{"formula": "monoclinic Co₂Fe", "sg": "C2/c", "case": "uniaxial strain ∥ [010]: -1.2%", "xc": "PBEsol", "maximum first-shell Co–neighbour separation r_max [Å]": 2.497, "average Poisson strain [%]": 0.466}